DFT results

With r2SCAN meta-GGA, we obtain for Na2Sn(BO3)2 (#148) an electron band mass of 0.52 m_0.
With r²SCAN+rVV10, we obtain for C7H8N2OS2 (#2) an electron band mass of 1.70 m_0.
With r2SCAN meta-GGA, we obtain for Ca2ZnPN (P21/m) an electron band mass of 0.95 m_0.
With r²SCAN+rVV10, we obtain for C7H9NOS (P21/c) an electron band mass of 3.20 m_0.
Calculations on CsAu2AsS4 (#23) with r²SCAN+rVV10 yield an electron band mass of 1.50 m_0.
With r²SCAN+rVV10, we obtain for C7H3AgN2O2S (P21/c) an electron band mass of 3.10 m_0.
With r2SCAN meta-GGA, we obtain for NaPaOSe2 (Cmcm) an electron band mass of 6.20 m_0.
Calculations on Lu2PoS2 (#71) with r²SCAN+rVV10 yield an electron band mass of 0.58 m_0.
With r2SCAN meta-GGA, we obtain for barium chromate (#62) an electron band mass of 9.10 m_0.
Calculations on Ba2IF3 (#164) with r2SCAN meta-GGA yield an electron band mass of 0.52 m_0.
With r²SCAN+rVV10, we obtain for Cs3ErY2Te6 (#12) an electron band mass of 0.46 m_0.
With r2SCAN meta-GGA, we obtain for FrNp2O6 (#2) an electron band mass of 5.20 m_0.